DFT results

BiSO3F (P21/m) by HSE06 hybrid DFT → calculated Eg^dir 4.511 eV, reciprocal of the direction-averaged inverse hole effective mass 0.895 mₑ